Q: What does r2SCAN give for a (110) film of MgPd2Cu (thickness ≈ 11 Å)?
A: The electron work function is 4.28 eV.

Q: What does HLE16 give for a (010)-oriented surface of SrZnO2 (Pnma, no. 62) (slab thickness = 8.3 Å)?
A: The electron affinity is 2.41 eV.

Q: What does PBEsol give for a (010)-oriented surface of CoPdNi3 (Cm, no. 8) (slab thickness = 7.6 Å)?
A: The DOS within ~0.2 eV of EF is 1.385 states/eV per atom, the spin polarisation near the Fermi level is -80.94 % and the maximum local spin moment is 2.032 μ_B.

Q: What does optB88-vdW give for TiNbMo14 (Cmmm, no. 65)?
A: The DOS within ~0.4 eV of EF is 0.590 states/eV per atom.

Task: estimate the GFN1-xTB (tight binding) result for B3P2As (P3m1, no. 156).
Answer: theoretical max. energy gap near EF 1.806 eV and theoretical energy separation between the highest filled and lowest empty states 1.806 eV

Q: What does PET-OMAD-S (machine-learned potential) give for a neutral Au-on-Pd antisite in Pd4AuIn3 (P4/mmm) (32-atom cell, from the pure elements)?
A: The defect formation energy is 0.77 eV.

Task: estimate the PET-OMAD-S (machine-learned potential) result for the neutral aluminum self-interstitial (Al_i) in In3AlAsSb3 (C2, no. 5) (48-atom supercell, elemental reference states).
Answer: defect formation energy 1.23 eV

Task: estimate the PBEsol result for cubic Laves phase GdIr2.
Answer: DOS within ~0.4 eV of EF 0.782 states/eV per atom, spin polarisation near the Fermi level 1.53 % and maximum local spin moment 7.018 μ_B

Task: estimate the PBEsol result for a (10-10)-oriented surface of Mn5Ni (P-62m, no. 189) (slab thickness = 14.8 Å) (remark: doubtful).
Answer: total magnetic moment per atom 0.49 Bohr magnetons per atom

Q: What does r2SCAN give for LaScO4 (Cm, no. 8)?
A: The median optical transition energy E_med is 8.290 eV.

Q: What does BEEF-vdW give for copper incorporated on the zinc sublattice (CuZn) in RuZn6 (Fm-3m, no. 225) (1 of 24 replaced) (remark: doubtful: it includes the strain energy of another functional's geometry)?
A: The substitution energy is -0.07 eV.

Q: What does PBEsol+DMFT give for a neutral missing oxygen atom (VO) (site 1 of 3) in NiSiO3 (C2/c, no. 15) (40-atom host supercell)?
A: The maximum PM-phase persistent d-shell moment is 1.896 μ_B and the largest instantaneous d-shell magnetic moment is 1.923 μ_B.

Task: estimate the GAM result for Zr2Pd3PtSi4 (C222, no. 21) (remark: doubtful: it includes the strain energy of another functional's geometry).
Answer: energy of mixing ΔE_mix (reference states: ZrPt2Si2 and ZrPd2Si2, both in space group I4/mmm) -8.089 meV/atom

Q: What does r2SCAN give for SrCaZn2As3 (P-1, no. 2)?
A: The theoretical max. energy gap near EF is 0.504 eV and the theoretical energy separation between the highest filled and lowest empty states is 0.504 eV.

Q: What does r2SCAN+D3(BJ)-ATM give for a (001)-oriented surface of LiBeN (P21/c, no. 14) (slab thickness = 4.7 Å)?
A: The VBM depth below vacuum is 5.06 eV.

Q: What does HSE06 give for the (11-20) surface of BaMnP2S8 (P-3) (8.7 Å film)?
A: The maximum local spin moment is 4.083 μ_B.

Q: What does HSE06 give for arsenic incorporated on the antimony sublattice (AsSb) (site 4 of 6) in ordered In0.625Al0.375Sb (Amm2, no. 38) (1 of 16 replaced)?
A: The theoretical max. energy gap near EF is 0.851 eV and the theoretical energy separation between the highest filled and lowest empty states is 0.851 eV.

Task: estimate the PBEsol result for Sr12Y6CdAg11 (Amm2, no. 38).
Answer: DOS within ~0.4 eV of EF 0.910 states/eV per atom

Task: estimate the PBEsol+DMFT result for fluorine incorporated on the oxygen sublattice (FO) (site 2 of 4) in CaTiGe2O7 (C2, no. 5) (1 of 21 replaced).
Answer: maximum PM-phase persistent d-shell moment 0.974 μ_B and largest instantaneous d-shell magnetic moment 1.397 μ_B

Task: estimate the PET-OMAD-S (machine-learned potential) result for a (001)-oriented surface of PdAu2Zn6 (C2/m, no. 12) (slab thickness = 7.8 Å).
Answer: specific surface energy 1.21 J m-2

Task: estimate the HSE06 result for HfAuIn (I4/mmm, no. 139) (remark: doubtful: it includes the strain energy of another functional's geometry).
Answer: formation energy -0.40 eV per atom

Q: What does DD-PBE0 give for MgCdZnO3 (P-4m2, no. 115)?
A: The theoretical max. energy gap near EF is 2.857 eV and the theoretical energy separation between the highest filled and lowest empty states is 2.857 eV.

Task: estimate the HSE06 result for a neutral missing platinum atom (VPt) (site 1 of 5) in Pt9NiSi5 (I-4m2, no. 119) (30-atom supercell, elemental reference states) (remark: doubtful: it includes the strain energy of another functional's geometry).
Answer: defect formation energy 1.85 eV

Q: What does r2SCAN give for the (10-10) surface of SrPd2In (R-3m) (8.0 Å film)?
A: The electron work function is 3.24 eV.

Q: What does SOGGA11 give for F substituting for O (next to 4 V) in V2Si2O7 (Fd-3m) (1 in 28)?
A: The cell spin magnetic moment is 17 μ_B and the maximum local spin moment is 2.037 μ_B.

Q: What does PBEsol give for a neutral missing vanadium atom (Va_V) in NbVFe2 (P4/mmm, no. 123) (32-atom supercell, elemental reference states) (remark: doubtful: it relaxed to a cell whose proportions differ from the given one's by over 8%)?
A: The defect formation energy is 3.54 eV.

Task: estimate the SevenNet-0 (machine-learned potential) result for Zr4AsSe2S3 (C2/m, no. 12).
Answer: polycrystalline transverse sound velocity 2.299 km s⁻¹ and θD from elastic constants 270.5 K

Task: estimate the MACE-MPA-0 (machine-learned potential) result for Nb12AlSi5C6 (P-62m, no. 189).
Answer: volume per atom 14.1 Å3/atom

Q: What does LAK give for a neutral bismuth-on-tellurium antisite defect (BiTe) (3-fold site) in a sheet of Bi2Sb2Se3Te3 (20-atom host supercell) (remark: doubtful)?
A: The VBM depth below vacuum is 4.94 eV.

Q: What does PET-OMat-S (machine-learned potential) give for Pb substituting for Si in Sc5Si3 (P63/mcm) (1 in 12)?
A: The substitution energy is 1.12 eV.

Q: What does vdW-DF-cx give for a (001)-oriented surface of Ti3W (Cmcm, no. 63) (slab thickness = 6.6 Å) (remark: doubtful: it includes the strain energy of another functional's geometry)?
A: The specific surface energy is 2.36 J m-2.

Task: estimate the HSE06 result for the neutral gallium self-interstitial (Ga_i) in In3Ga2Al2As7 (P1, no. 1) (28-atom host supercell).
Answer: theoretical max. energy gap near EF 0.700 eV and theoretical energy separation between the highest filled and lowest empty states 0.000 eV